Computed values

[PBEsol, with the gap widened to HSE06's] ZnPtS2 [No. 131], carriers: both: electronic permittivity with the gap widened to HSE06's = 7.7, static permittivity with the gap widened to HSE06's = 9.1
[Boltzmann equation in r2SCAN+rVV10] Tl2SnTeS2 [No. 62], temperature: 300: mean width of the phonons, as a share of their frequency, at 300 K by the Boltzmann equation in r2SCAN = 8.13 %
[derived from AMSET without the carriers' screening of phonons (r2SCAN's bands fitted to HSE06's, with spin-orbit coupling), and from the phonons' Boltzmann equation (r2SCAN)] SiC4 [No. 224], temperature: 300: peak figure of merit with holes at 900 K for the lattice scaled from 300 K = 0.37
[r2SCAN+rVV10] Ni2TeS3 [P4332]: volume = 18 Å³/atom
[DFT-r2SCAN] AlBN2 [No. 122]: electronic permittivity by r2SCAN = 4.51
[DFT-r2SCAN] Zr2WN2 [No. 129]: bulk modulus = 270 GPa
[r2SCAN+rVV10] Ca3YSe3I [Pm-3m]: volume = 26 Å³/atom
[DFT-r2SCAN] phenacite-type Ge3N4: formation energy = -0.2 eV/atom; vs experimental value: Ge3N4 (phase not stated): formation enthalpy = -65.3 kJ/mol (298 K)
[r2SCAN+rVV10] InGe2O6 [No. 162], (11-21)-oriented surface (remark: may be polar): surface energy = 1.3 J/m2
[DFT-r2SCAN] Ba3Ir2O9 [No. 167]: volume = 15 Å³/atom
[DFT-HSE06] MnAs2 [No. 24]: calculated band gap = 1.3 eV
[HSEsol] monoclinic BaBiO3 [No. 12]: calculated band gap = 0.9 eV
[r2SCANh] AgAuGa2S4 [No. 55]: volume = 22 Å³/atom
[DFT-r2SCAN] BaSrSn [No. 216]: shear modulus = 13 GPa, Young's modulus = 34 GPa
[revTPSS] B1 ScAs: net magnetic moment = 0.0 μB/atom
[r2SCAN+rVV10] Ti6W3Hg [No. 160]: bulk modulus = 169 GPa
[r2SCAN+rVV10] Ba4PdAs2 [I-42d]: formation energy = -1.1 eV/atom
[DFT-r2SCAN] YBi3O6 [No. 206]: density = 8.17 g/cm³, energy above competing phases = 101 meV/atom, cohesive energy = 4.65 eV/atom
[r2SCAN+rVV10] Li2HgTe2 [No. 43]: bulk modulus = 28 GPa
[DFT-r2SCAN] La2YMg2 [No. 166]: calculated band gap = 0.0 eV
[DFT-r2SCAN] AuCu3-type YIn3, (1 1 0)-oriented surface: work function = 3.9 eV
[DFT-r2SCAN] Li3BO [Immm]: formation energy = -1.1 eV/atom
[r2SCAN+U] AcNpO4 [R-3m]: highest vibration at Γ, without the longitudinal shift = 604 cm⁻¹, share of the strongest infrared line in the strength of all = 55 %, strength of the strongest infrared line = 3177 km/mol per formula unit, strength per volume of all the infrared lines = 66.15 km/mol per Å³, frequency of the strongest infrared line = 267 cm⁻¹
[DFT-r2SCAN] Sc3Hf2WOs6 [No. 164]: resistivity at 300 K of a square wire 8 nm wide in r2SCAN = 28.9 μΩ cm
[HSE06 with spin-orbit coupling, on the junction's k-mesh] InGa7N8 [No. 8]: calculated band gap of the junction's crystal, with spin-orbit coupling = 2.69 eV
[DFT-r2SCAN] HfZr2N4 [I-42d]: formation energy = -1.8 eV/atom
[r2SCAN, from the optical spectrum] Ba2ZrWO6 [No. 225]: plasma energy of the free electrons = 2.43 eV
[DFT-r2SCAN] Cs2YReN4 [P21/m]: volume = 21 Å³/atom
[DFT-r2SCAN] Ni5ZnAl3Ge [No. 160]: formation energy = -0.5 eV/atom
[DFT-r2SCAN] Be4Si2PN7 [No. 5]: shear modulus = 191 GPa, Young's modulus = 452 GPa
[DFT-r2SCAN] GaGe [No. 63]: net magnetic moment = 0.0 μB/atom
[DFT-HSE06] Ca3Mg2O2N2 [R-3m]: calculated least direct gap = 3.99 eV, density = 3.15 g/cm³, energy above competing phases = 8 meV/atom